First-principles data

Formula; Symmetry; Case; Theory; Remark; Result; lab value
CsCoS2 (cesium cobalt sulfide); Immm; -1.2% axial strain in the [001] direction; DFT-PBEsol; -; magnetic moment per atom 0.14 μ_B/atom; -
rhombohedral LaCuO3; -; +1.2% axial strain in the [11-20] direction; MACE-MPA-0 (machine-learned potential); -; minimum optical phonon frequency ω_min at the Γ point (imaginary modes negative) 56.57 1/cm; -
MoCo8 intermetallic; I4/mmm; -; DFT-HSE06; -; "DOS near EF (about ±0.2 eV) 0.361 states/eV per atom; spin polarisation of the electronic states near the Fermi level 9.94 %; largest local spin magnetic moment μ_spin 2.151 μB"; -
Ag2O3; Fdd2; +3% uniaxial strain along [001]; vdW-DF2; -; computed band gap 0.17 eV; -
CaLa2Ga intermetallic; P4mm; -; DFT (LDA); -; computed band gap 0.00 eV; -
CuGa2S3Br; Cm; -; DFT-PBEsol; -; computed band gap 0.88 eV; -
AgGeBi; P3m1; -; DFT-r2SCAN; doubtful: the cell's symmetry or starting geometry may have kept it from a lower structure; minimum optical phonon frequency ω_min at the Γ point (imaginary modes negative) 51.17 1/cm; -
Ta2BeNb3 intermetallic; R-3m; -; DFT-r2SCAN; -; "unit-cell parameter a 5.219 angstrom; lattice parameter c 12.90 angstrom; ρ 10.64 g/cm3; mean nearest-neighbour (NN) spacing 2.749 angstrom"; -
Ni5AuSn6 intermetallic; R-3; -; DFT-PBEsol; -; average volume per atom 17.6 Å^3/atom; -
Rb2Li4PSb; Pmm2; -; optPBE-vdW; -; average volume per atom 26.7 Å^3/atom; -
K2CdGeS4; I-4; in the unit cell of K2CdGeSe4; DFT-r2SCAN; -; ε(0) 18.5; -
SrAuSn intermetallic; P6_3/mmc; in the unit cell of BaAuSn; DFT-r2SCAN; doubtful; "ab-plane electron-phonon resistivity at 300 K 75.32 uOhm cm; phonon resistivity ρph parallel to c at T = 300 K 533.2 uOhm cm; electron-phonon coupling strength λ 1.263"; -
SrCaLa4In2N2; I4/mmm; -; HISS; -; bulk modulus B0 66 GPa; -
In6AlN7 (indium aluminum nitride); I-4m2; -; AM05; doubtful: the gap is so narrow that the bands may be crossed or inverted; computed smallest direct gap 0.046 eV; -
NaGeAs; P6_3mc; -; DFT-r2SCAN; -; average volume per atom 23.4 Å^3/atom; -
Ca6MgCd3Al2 intermetallic; I4mm; -; PET-MAD-S 1.6 (machine-learned potential); -; formation energy per atom -0.27 eV atom⁻¹; -
Ba3O2S; P-3m1; -; B1WC; -; computed band gap 2.95 eV; -
Mg3NiO4 (magnesium nickel oxide); Pm-3m; -1.5% axial strain in the [110] direction; MACE-MPA-0+D3(BJ) (machine-learned potential); -; "highest zone-center phonon frequency of the computed cell 545.0 1/cm; strain energy per atom 1.862 meV/atom; uniaxial stress (tension positive) -4.305 GPa"; -
TaTiC2 (tantalum titanium carbide); Pmmn; -; DFT-HSE06; doubtful: it includes the strain energy of another functional's geometry; formation energy per atom -0.94 eV atom⁻¹; -
PtS (platinum sulfide); P4_2/m; +1.5% (001) biaxial strain; DFT-HSE06; -; "unit-cell parameter a 6.528 angstrom; lattice parameter c 6.517 angstrom; ρ 10.87 g/cm3; mean nearest-neighbour (NN) spacing 2.328 angstrom; shortest center-to-vertex distance in the S coordination polyhedron 2.314 angstrom; largest S–ligand distance in the first coordination shell 2.366 angstrom"; unstrained PtS (cooperite, P42/mmc): density 10.254 g/cm³ (298 K, X-ray diffraction)
CrCu3Te2Se2; Cmm2; -; optB86b-vdW+SOC; -; magnetic moment per atom 0.13 μ_B/atom; -
YAg2Zn2 intermetallic; I4/mmm; -2.4% (110) biaxial strain; DFT-r2SCAN; -; average volume per atom 18.7 Å^3/atom; -
Ta4CN; C2/m; -; DFT-r2SCAN; -; "DOS near EF (about ±0.2 eV) 0.378 states/eV per atom; ħω_p (directional average) 5.553 eV; ρ0λ averaged over transport directions 11.26 10⁻¹⁶ Ω m²"; -
Nb3Ti2Mo4 intermetallic; P-3m1; -; DFT-PBEsol; without LO-TO splitting; highest phonon wavenumber at q = 0 (without LO–TO splitting) 262 1/cm; -